At the optB86b-vdW level, Zr3C2N (P6322) (remark: doubtful: it includes the strain energy of another functional's geometry) shows an E_form of -1.2 eV per atom.